First-principles data

tin(II) bromide (SnBr2) (space group Pnma), neutral Br self-interstitial (Br_i), 24-atom simulation cell; BEEF-vdW; calculated width of the largest electronic gap close to EF: 2.160 eV; calculated energy separation between the highest filled and lowest empty states: 0.000 eV; vs lab value: undoped SnBr2 (Pnma): band gap 3.4 eV
SrMgAuAg (space group R3m), (11-20) face, film thickness 9.4 Å; r2SCAN+SOC (remark: doubtful: it includes the strain energy of another functional's geometry); surface energy σ: 0.79 J m⁻²
Hf6VZn5 (space group Cmmm); PBEsol; bulk modulus: 125 GPa
GeSiN2O (space group Cc); PBEsol; optical transition energy (median): 9.554 eV
MgPd2Ag (space group P4/mmm), Li substituting for Pd, 1 in 16; rev-vdW-DF2 (remark: doubtful: the average over energy may be far from the value at the Fermi level itself, and can even change the other way); electronic density of states near the Fermi level (within about 0.4 eV): 0.317 states/eV per atom
SnGe2 (space group Imma); HSE06; calculated bandgap energy: 0.00 eV
KVS2O8 (space group R-3), substitutional F on the O site (F_O) (4-fold site), 1 of 32 replaced; PBEsol; calculated width of the largest electronic gap close to EF: 1.262 eV; calculated energy separation between the highest filled and lowest empty states: 0.000 eV
HfTi3Zr4O4 (space group P3m1); PBEsol+DMFT; calculated bandgap energy: 0.00 eV